Sn3Ge5 (Pm); GGA-PBEsol; d$_{min}$(Sn–first shell) 2.602 Å; first-shell Sn bond distance (max.) 2.770 Å
SnTiO$_3$ (Amm2), at 5 GPa; GGA-PBEsol (remark: doubtful); d$_{min}$(Sn–first shell) 2.201 Å